Computed values

According to PBE0-D3(BJ), the gas-phase reaction MoCl5(SH) → MoCl5 + SH has a Mo-S distance to the leaving ligand in the reactant of 2.350 Å, a total Wiberg-Mayer bond order to the leaving ligand of 1.14, a relaxed force constant of the bond that breaks of 188 N/m, a Bader charge on the leaving ligand in the reactant of -0.15 e and an electronic dissociation energy to unrelaxed fragments of 174 kJ/mol.